Computed values

| Crystal | Symmetry | Case | Functional | Remark | Result |
|---|---|---|---|---|---|
| Ge-O bond scission by aqueous OH⁻ in GeF3-OSi(OH)3 (a model cluster for Ge silicate) | - | associative pathway, 3 additional explicit waters, etchant concentration 1 mol/L | ωB97M-V/C-PCM//B3LYP-D4 | this method missed its lab check; the change with temperature is unreliable | log10 of the Eyring rate per bond in s⁻¹ (80 °C, 1 mol/L of etchant) 5.9 |
| wurtzite ZnO | - | iridium-on-zinc substitution, charge 0, spin 3/2, about C3v symmetry, nucleus: O with 4 Zn at 1.96 to 1.98 Å, 5.02 Å from the atom with the most spin, mean of 6 alike | r2SCAN on HSE06 geometries | the sign means little, as η is near 1 | quadrupole coupling eQVzz/h of ¹⁷O 0.16 MHz |
| cleavage of one H atom from adsorbed SiH2Br2 to form SiHBr2* and H* on the Sc/Si termination of ScSi(010) (axes chosen so that c < a < b) | - | - | RPBE//rev-vdW-DF2 | not checked against measurements; an adsorbate has partly split | reaction energy (each species adsorbed separately) 0.46 eV |
| a free-standing (101) film of 6 cation layers cut from tetragonal (P42/nmc) Hf0.5Zr0.5O2 | - | indexed on a 3.6 × 3.6 × 5.2 Å cell, Hf and Zr in alternate planes, bare, doped with 1 Be for Hf and 1 O vacancy per 45 Å² cell, dopants in the outermost cation layer | one-shot HSE06 on r2SCAN+rVV10 orbitals and geometries | not checked against measurements; the doped film is only metastable; the k-mesh can miss a band edge | ionisation energy (face near the dopants) 7.29 eV; ionisation energy (far face) 7.38 eV; electron affinity (face near the dopants) 2.17 eV; electron affinity (far face) 2.26 eV; computed band gap (counting any surface states) 5.1 eV |
| In-Ga-Zn oxide (amorphous, 2:1:1 metal atomic ratio) | - | O atom (neighbours In at 2.07 Å (which has 5 O), In at 2.13 Å (6 O), In at 2.24 Å (6 O), In at 2.29 Å (5 O)), pristine structure from quench run 5, 1 eV line broadening, absolute energy scale set by the measured peak of ZnO | r2SCAN with half a core hole | such values missed their lab check; a learned potential made the glass | onset of the O K-edge absorption (where the cross-section reaches 0.25 Mb) 531.40 eV; centroid of the O K-edge absorption (over 528 to 548 eV) 538.55 eV; peak energy of the O K-edge absorption (1st of 3 peaks) 533.5 eV; peak energy of the O K-edge absorption (2nd of 3 peaks) 538.5 eV; peak energy of the O K-edge absorption (3rd of 3 peaks) 540.4 eV |
| O dangling bond (backed by two Hf) with F in place of the O near the interface of amorphous HfO2 on monolayer MoS2 | - | depth in a-HfO2 = 1.2 Å, relative to interface 1 | HSE06+D3(BJ) | one site in one model; not checked against measurements | passivation reaction energy (negative if exothermic) exchanging atoms with F2 molecules and O2 molecules (Fermi level at mid-gap of monolayer MoS2) -2.47 eV |
| 2L AlTe with GaSe-type layers in antiparallel orientation and AbbA CbbC registry | - | stacking listed bottom to top, anions in uppercase | LDA | not checked against measurements | energy relative to AbbA BaaB stacking 2.97 meV per unit cell; interlayer spacing between the facing atomic planes 3.329 Å; interlayer shear mode of rigid layers 14.6 cm-1; interlayer breathing mode of rigid layers 23.4 cm-1 |
| uncovered Mo(110) substrate | - | one impact of a neutral 5 eV F atom, incidence along the surface normal, impact parameter 0.87 Å with respect to first-layer Mo and 0.84 Å with respect to Mo at 2.1 Å depth, surface temperature 0 K, depth counted downward from the top host atom | r2SCAN molecular dynamics | one trajectory, not a mean | distance from the projectile to its nearest atom (at 39.8 fs) 1.99 Å; distance from the projectile to its nearest atom (at 47.3 fs) 2.14 Å; distance from the projectile to its nearest atom (at 137.6 fs) 1.71 Å; distance from the projectile to its nearest atom (at 261.5 fs) 2.80 Å; distance from the projectile to its nearest atom (at 396.2 fs) 2.02 Å; distance from the projectile to its nearest atom (at 596.7 fs) 2.27 Å |
| ZrSi2 | Cmcm, no. 63 | B trapped at a vacancy of Si, the lowest of the inequivalent Si sites, B next to 2 Si, including the vacancy's formation, B taken from α-rhombohedral B, removed Si referred to the pure element | r²SCAN | not checked against measurements | solution energy (without zero-point energy) 0.27 eV |
| Ge(100)-(2×1):H,SH (one of each per dimer, SH at the same end of every dimer in a row) | - | band of the rock of CH3 bonded to N (mixed with the antisymmetric N-C stretch of CH3 bonded to N; the 3rd highest in wavenumber of 3 such; 6 modes per cell) at the reacting site after the step S-H* + Hf(NMe2)4 → S-Hf(NMe2)3* + HNMe2, simulation cell of 1.3 nm² | PBEsol | the product may have lower forms | harmonic wavenumber (intensity-weighted mean) 1040 cm-1 |
| In-Ga-Zn oxide (amorphous, 1:3:6 metal atomic ratio) | - | Ga atom (bonded to 4 O; 2.93 Å from the defect) at interstitial H (charge -1; as H on metal; nearest metals Ga at 1.6 Å, Ga at 2.0 Å, Ga at 2.9 Å, In at 3.0 Å and Zn at 3.3 Å) | HSE06 on r2SCAN geometries | such values missed their lab check; a learned potential made the glass; usually not the lowest form at this charge | quadrupole coupling C_Q of ⁷¹Ga -6.8 MHz |
| amorphous indium-zinc oxide (1:1 In:Zn) | - | O atom (bonded to 2 In and 2 Zn; 2.92 Å from the defect) at interstitial H (charge +1; as a hydroxyl; nearest metals Zn at 2.5 Å, Zn at 2.6 Å, Zn at 2.6 Å, In at 2.6 Å and In at 2.8 Å) | r²SCAN | not checked against measurements; a learned potential made the glass; without the cell's charged background, about 0.2 eV higher per unit of positive charge; with the core hole its sign may differ | initial-state O 1s binding-energy shift (relative to its element's mean in the defect-free film) 0.56 eV; initial-state O 1s binding-energy shift (relative to the same atom without the defect) 0.43 eV |
| amorphous Si2N2O terminated with 1.7 NH2, 3.4 OH and 3.4 NH per nm² | - | Br atom (bonded to Hf; one of 4 alike) of intact adsorbed HfBr4, adsorbed at a surface density of 0.85 × 10¹⁴ per cm² | PBEsol ΔSCF on r2SCAN+rVV10 geometries | not checked against measurements; one small patch, and a learned potential made the glass; the surface is metastable, as it has a lower form | core-level Br 3d5/2 binding-energy shift (relative to Br bonded to Hf in gaseous HfBr4) -2.29 eV |
| bare Ir(111) | - | band of the Si-H stretch of SiH bonded to Cl and two Ir (one mode per cell) at the reacting site before the step SiH2Cl* → SiH2* + Cl* (earlier: SiH2Cl2 dissociates at its bond to Cl), 1.0 nm² cell | rev-vdW-DF2 | one H had left the Si atom beforehand, which the equation doesn't show | mean length of the stretching bonds 1.490 Å |
| clean (100) facet of ZrN | - | ordered monolayer of the carboxylic acid C7H6O2 (R-COOH → RCOO* + ½ H2, R = phenyl), packing density 3.18 molecules/nm², 1 per supercell | rev-vdW-DF2 | this kind of calculation missed its lab check; such tilts were far too large | tilt of the tails from the surface normal 11 degrees |
| fluorine-passivated α-Al2O3(0001) with 10.2 fluorine atoms per nm² | - | reaction Al(HCOO)* + F* + HCOOH(g) → Al(HCOO)2* + HF(g) at a top Al atom (originally bonded to 3 F and 3 O), for a reconstructed variant of the surface, lateral cell area 1.37 nm² | r2SCAN+rVV10 | not checked against measurements; the surface has many rebuilt forms, and lower ones may exist | reaction energy of the ligand's uptake -0.28 eV |
| pristine Si(001)(2×1) | - | band of the Si-H stretch of SiH bonded to Ge and two Si (one mode per cell) at the reacting site after the step SiH3Cl(g) → SiH2Cl* + H* (at the two atoms of one dimer (bare Si and bare Ge)), simulation cell of 2.4 nm² | r2SCAN+rVV10 | the product may have lower forms | mean length of the stretching bonds 1.492 Å; Cartesian force constant between the bond's two atoms (along the bond) 16.2 eV/Å² |
| monoclinic HfO2 | P2_1/c, no. 14 | sulfur-on-oxygen substitution neighboring a lutetium-on-hafnium substitution, charge 0, spin 1/2, on the O site with 3 Hf at a mean 2.08 Å, about C1 symmetry, nucleus: O with 2 Hf at 2.02 to 2.08 Å and 1 Lu at 2.17 Å, 3.06 Å from the atom with the most spin | PBEsol on HSE06 geometries | this charge is never the stable one | isotropic ¹⁷O hyperfine coupling a -4.98 MHz; axial ¹⁷O hyperfine coupling b (A∥ = a + 2b) -3.42 MHz; quadrupole coupling eQVzz/h of ¹⁷O -1.07 MHz; net spin on the atom (in its Voronoi cell) 0.024 electrons |
| homogeneous gas reaction in which Rh(CH2CHCH2)(CO)2 and Ga(CH3)3 swap ligands to yield Rh(CH3)(CO)2 and Ga(CH2CHCH2)(CH3)2 | - | - | collision-limit rate theory on ωB97M-V//ωB97X-D3(BJ) | not checked against measurements; no saddle was found, and the real rate may be far lower | log10 of an upper bound on the rate constant in cm³ molecule⁻¹ s⁻¹ (100 °C, high-pressure limit) -30.2; log10 of an upper bound on the rate constant in cm³ molecule⁻¹ s⁻¹ (200 °C, high-pressure limit) -25.4; log10 of an upper bound on the rate constant in cm³ molecule⁻¹ s⁻¹ (300 °C, high-pressure limit) -22.3; log10 of an upper bound on the rate constant in cm³ molecule⁻¹ s⁻¹ (400 °C, high-pressure limit) -20.1 |
| product complex of the gas-phase abstraction SiH(N(CH3)2)3 + F → Si(N(CH3)2)3 + HF | - | doublet state | r2SCAN-D4//ωB97X-D3(BJ) | not checked against measurements | enthalpy at 298 K relative to the separated reactants -229.4 kJ/mol |
| near-interface Ti_Ga in an a-HfO2/a-InGa3Zn2O8 stack | - | 0.5 Å deep in the a-InGa3Zn2O8 layer measured from interface 2, bonded to 4 O | HSE06 | one site in one model; one charge is only metastable; the glass itself may hold the carrier; includes a wider rearrangement of the stack; not converged with the cell's size; includes rebonding | vertical level above valence band of amorphous InGa3Zn2O8 (charge 0 to +1) 2.16 eV; relaxation energy after the vertical transition (charge 0 to +1) 1.54 eV; mass-weighted displacement ΔQ between the charge states (+1/0) 5.8 amu^½ Å |
| cleavage of SiCl4* into SiCl3* + Cl* on a TaSi2(10-12) slab terminated by Si and pre-covered by 6.5 CH3O per nm² | - | A = 1.53 nm² | RPBE//rev-vdW-DF2 | the barrier may be too high, as the path starts above the reactants' lowest state; the surface itself rearranges; the layer rearranges into a higher form than its reference, and a lower one may exist; the barrier may be too low, as DFT didn't follow the whole path; the reactant is unbound in this method, so this means little | activation barrier from the adsorbed reactant 2.04 eV |
| H-terminated Si0.5Ge0.5(100)-(2×1) with one H per dimer atom | - | etch step (*Ge)2(*SiH)Ge• + COF2(g) → (*Ge)2(*SiH)GeF + COF(g) (the dangling bond taking F from COF2), in-plane cell area of 1.22 nm² | transition-state theory on RPBE//r2SCAN+rVV10 | r2SCAN+rVV10 missed its lab check on barriers; one random arrangement of the alloy; semilocal DFT tends to lower or remove radicals' barriers | log10 of the rate of crossing the barrier in s⁻¹ (from the gas at 1 Torr, per free site, 25 °C) -19.9; log10 of the rate of crossing the barrier in s⁻¹ (from the gas at 1 Torr, per free site, 250 °C) -10.2; log10 of the rate of crossing the barrier in s⁻¹ (from the gas at 1 Torr, per free site, 600 °C) -4.8 |
| Si vacancy near the SiO2/4H-SiC(1-100) interface | - | 4H-SiC side of interface 2, 1.1 Å deep, C_3O_1 site | HISS | one site in one model; includes a wider rearrangement of the stack; its rebonding leaves an atom further out short of a bond; not converged with the cell's size; a broken-symmetry spin state; the same calculation in HSE06 missed its lab check | transition level above valence band of 4H-SiC (-2/-3) 3.32 eV |